Computed values

CoFe3 (Immm, No. 71), (010) in-plane biaxial strain of +1.5% | r²SCAN | density of states within about 0.2 eV of the Fermi level 0.382 states/eV per atom | mean Fermi velocity 5.170 10⁵ m/s | spin polarisation near the Fermi level -32.54 % | largest spin moment on one atom 2.886 μB | energy relative to the unstrained cell 5.392 meV/atom | mean in-plane stress, positive in tension 5.018 GPa
C5H5NTe3 (P-1), +1.2% biaxial strain in the (001) plane | r2SCAN+D3(BJ) | volume 15 Å³/atom
Cu5Ni6Ru (Immm, No. 71) | PBEsol | formation energy 0.1 eV/atom
ordered Sn0.1Ge0.9 (I-4m2, No. 119) | r²SCAN | volume 24 Å³/atom
CuNi3Fe2 (P4/mmm, No. 123), (110) in-plane biaxial strain of +1.5% | r²SCAN | magnetic moment 1.2 μB/atom
ordered Sr0.75Ca0.25O (Cmmm, No. 65) | r²SCAN | transverse speed of sound in a polycrystal 3.711 km/s | elastic Debye temperature 481.5 K
PtPd4Mn (C2/m, No. 12), (001) in-plane biaxial strain of +1% | r²SCAN | density of states within about 0.4 eV of the Fermi level 0.976 states/eV per atom | largest spin moment on one atom 4.149 μB
Al5Pd4Co (P4/mmm, No. 123) | PBEsol+SOC | density of states within about 0.2 eV of the Fermi level 0.352 states/eV per atom | largest spin moment on one atom 0.619 μB | largest orbital moment on one atom, in size 0.026 μB
InCaI3 (P21/m, No. 11) | vdW-DF3-opt1 | hole mass (harmonic mean over directions) 0.602 m_e | energy relative to the R3m structure -75.89 meV/atom
C14H4Te12 (P21, No. 4) | rVV10 | hole mass (harmonic mean over directions) 0.806 m_e
Nb3Hf2Te4 (Cm, No. 8), +3.6% [001]/[010] shear strain | SG4 | density of states within about 0.2 eV of the Fermi level 0.434 states/eV per atom
Ga3B5N6Sb2 (Pm, No. 6) | rev-vdW-DF2 | volume 13 Å³/atom
Rh2MgCaSi2 (P-3m1, No. 164) | PBEsol | density of states within about 0.2 eV of the Fermi level 0.570 states/eV per atom
B7N2P2As3 (Cm, No. 8) | r²SCAN | electron effective mass 0.51 m_e
ZnV4C2As (P-6m2, No. 187), uniaxial [11-20] strain of +0.75% | r2SCAN+D3(BJ)-ATM | volume 12 Å³/atom
Co2ZrEr (Fm-3m, No. 225), (110) in-plane biaxial strain of +3% | PBEsol+DMFT | largest lasting moment of a d shell in the paramagnet 0.409 μB | largest instantaneous moment of a d shell 1.480 μB | mass enhancement of the quasiparticles 1.690
CsCl-type BiTh | PET-MAD-S 1.6 (machine-learned potential) | shear modulus (Hill average) 13.88 GPa | Young's modulus (Hill average) 38.97 GPa | elastic constant C11 85.48 GPa | elastic constant C12 58.40 GPa | elastic constant C44 14.11 GPa | Poisson's ratio (Hill average) 0.404
Ta4W (C2/m, No. 12) | r²SCAN | density 17.13 g/cm³ | mean distance to the nearest neighbour 2.807 Å | lattice constant a 13.49 Å | lattice constant b 4.620 Å | lattice constant c 2.852 Å | β of the conventional cell 98.08 °
BTe3O3F15 (P63/m, No. 176), (0001) in-plane biaxial strain of +3% | r2SCAN+D3(BJ) | energy relative to the unstrained cell 2.951 meV/atom | mean in-plane stress, positive in tension 0.962 GPa
MoSrO3 (Imma, No. 74), uniaxial [001] strain of +1.5% | HSE12+SOC | calculated band gap 0.0 eV
Zr8C4N (P-4m2, No. 115) | SevenNet-l3i5 (machine-learned potential) | volume 16 Å³/atom
CsCl-type FeCo, uniaxial [001] strain of -0.8% | r²SCAN | magnetic moment 2.4 μB/atom [measured: unstrained FeCo (Pm-3m): saturation moment per atom 2.4 μB (nearly complete atomic order)]
CdSnPb2Te4 (R3m, No. 160), ordered R3m structure with 30% unlike-atom pairs | r²SCAN | volume 32 Å³/atom
MgPb4S3Se2 (I4mm, No. 107) | r2SCAN+rVV10 | electron effective mass 0.27 m_e